{"formula": "Ni7Ag2", "sg": "P-31m", "case": "neutral Ni-on-Ag antisite, 27-atom cell", "xc": "HSE", "average DOS within approximately ±0.4 eV of the Fermi level [states/eV per atom]": 0.271, "spin polarization near the Fermi level [%]": -40.15, "total spin moment ms of the cell [Bohr magnetons]": 19.69, "maximum local spin moment [Bohr magnetons]": 1.054}
{"formula": "GaPd6Cr", "sg": "P4/mmm", "case": "Co_Pd defect (next to 4 Cr and 8 Pd), 1/24 substitution", "xc": "r²SCAN", "average DOS within approximately ±0.4 eV of the Fermi level [states/eV per atom]": 0.841, "spin polarization near the Fermi level [%]": 33.65, "total spin moment ms of the cell [Bohr magnetons]": 14.89, "maximum local spin moment [Bohr magnetons]": 3.248}
{"formula": "La2Cu2O5", "sg": "Pbam", "case": "Cd substituting for Cu, 1 in 8", "xc": "HSE", "average DOS within approximately ±0.4 eV of the Fermi level [states/eV per atom]": 0.173}
{"formula": "Pd7ZnAs2Te2", "sg": "I4/mmm", "case": "Bi substituting for As, 1 in 4", "xc": "r²SCAN", "average DOS within approximately ±0.4 eV of the Fermi level [states/eV per atom]": 0.394}
{"formula": "Ni3Pd3Co4", "sg": "P3m1", "case": "Zn_Pd defect (site 3 of 3), with 16.7% zinc", "xc": "GAM", "average DOS within approximately ±0.4 eV of the Fermi level [states/eV per atom]": 1.112, "spin polarization near the Fermi level [%]": -71.80, "total spin moment ms of the cell [Bohr magnetons]": 20.24, "maximum local spin moment [Bohr magnetons]": 1.987}
{"formula": "RuYP", "sg": "P-62m", "case": "neutral H_i defect, cell size N_atoms = 27", "xc": "HSE", "average DOS within approximately ±0.4 eV of the Fermi level [states/eV per atom]": 0.245}
{"formula": "Al2Ta2Ti3C3", "sg": "R3m", "case": "Sn_Al defect (next to 6 Al, 3 Ta and 3 Ti), 1/8 substitution", "xc": "HSE", "average DOS within approximately ±0.4 eV of the Fermi level [states/eV per atom]": 0.262}
{"formula": "W2P3", "sg": "C2/m", "case": "As_P defect (site 1 of 3), 1/18 substitution", "xc": "rev-vdW-DF2", "average DOS within approximately ±0.4 eV of the Fermi level [states/eV per atom]": 0.358}
{"formula": "Sr3MnFeO7", "sg": "I4mm", "case": "F substituting for O (next to 1 Fe and 1 Mn), 1 in 28", "xc": "r²SCAN", "average DOS within approximately ±0.4 eV of the Fermi level [states/eV per atom]": 0.112, "maximum local spin moment [Bohr magnetons]": 3.612}
{"formula": "Mg3ZnAl3Ge2", "sg": "P31m", "case": "neutral Mg interstitial, 27-atom cell", "xc": "GGA-PBEsol", "average DOS within approximately ±0.4 eV of the Fermi level [states/eV per atom]": 0.342}
{"formula": "Ir3RuO8", "sg": "R-3", "case": "neutral V_Ir defect, cell size N_atoms = 24", "xc": "r²SCAN", "average DOS within approximately ±0.4 eV of the Fermi level [states/eV per atom]": 0.534}
{"formula": "Al4Ni4CoTi", "sg": "P1", "case": "neutral Ti_Al defect (next to 2 Co and 6 Ni), cell size N_atoms = 30", "xc": "HSE", "average DOS within approximately ±0.4 eV of the Fermi level [states/eV per atom]": 0.343}
{"formula": "BiSnAg", "sg": "F-43m", "case": "neutral Sn_i defect, cell size N_atoms = 24", "xc": "GGA-PBEsol", "average DOS within approximately ±0.4 eV of the Fermi level [states/eV per atom]": 0.381}
{"formula": "PtRu2Nb", "sg": "P4/mmm", "xc": "HSE", "average DOS within approximately ±0.4 eV of the Fermi level [states/eV per atom]": 0.504}
{"formula": "YV4Fe8", "sg": "I4/mmm", "case": "Ta substituting for V, 1 in 8", "xc": "GGA-PBEsol", "remark": "doubtful", "average DOS within approximately ±0.4 eV of the Fermi level [states/eV per atom]": 1.186, "spin polarization near the Fermi level [%]": -6.01, "total spin moment ms of the cell [Bohr magnetons]": 15.22, "maximum local spin moment [Bohr magnetons]": 1.334}
{"formula": "CuAl2-type Ta2Ni", "sg": "I4/mcm", "case": "Mg substituting for Ta, 1 in 16", "xc": "GGA-PBEsol", "average DOS within approximately ±0.4 eV of the Fermi level [states/eV per atom]": 0.905}
{"formula": "BiNiIn", "sg": "F-43m", "case": "Al_Ni defect, 1/8 substitution", "xc": "r²SCAN", "average DOS within approximately ±0.4 eV of the Fermi level [states/eV per atom]": 0.437}
{"formula": "InNb3", "sg": "Pm-3n", "case": "Zr_Nb defect, 1/24 substitution", "xc": "GGA-PBEsol", "average DOS within approximately ±0.4 eV of the Fermi level [states/eV per atom]": 1.275}
{"formula": "Ta8Ag", "sg": "I4/mmm", "xc": "GGA-PBEsol", "average DOS within approximately ±0.4 eV of the Fermi level [states/eV per atom]": 0.898}
{"formula": "Pd2NpSi2", "sg": "I4/mmm", "case": "Sb_Si defect, 1/10 substitution", "xc": "GGA-PBEsol", "remark": "not the ground state", "average DOS within approximately ±0.4 eV of the Fermi level [states/eV per atom]": 1.657, "spin polarization near the Fermi level [%]": 63.94, "total spin moment ms of the cell [Bohr magnetons]": 18.64, "maximum local spin moment [Bohr magnetons]": 3.485}
{"formula": "Cu4PtNb", "sg": "F-43m", "case": "Au_Cu defect, 1/16 substitution", "xc": "BLYP", "average DOS within approximately ±0.4 eV of the Fermi level [states/eV per atom]": 0.522}
{"formula": "RuB", "sg": "P-6m2", "case": "V substituting for Ru, 1 in 18", "xc": "HISS", "average DOS within approximately ±0.4 eV of the Fermi level [states/eV per atom]": 0.206}
{"formula": "FeCo4Pd2Pt3", "sg": "Pmm2", "xc": "GGA-PBEsol", "average DOS within approximately ±0.4 eV of the Fermi level [states/eV per atom]": 1.121, "spin polarization near the Fermi level [%]": -59.08, "maximum local spin moment [Bohr magnetons]": 2.909, "ΔE_mix vs. Pmmm FeCo4Pt5 and Pmmm FeCo4Pd5 [meV/atom]": -4.161}
{"formula": "TaTiHf2N", "sg": "P4/mmm", "case": "neutral Ti_Ta defect, cell size N_atoms = 30", "xc": "HSE", "average DOS within approximately ±0.4 eV of the Fermi level [states/eV per atom]": 0.515}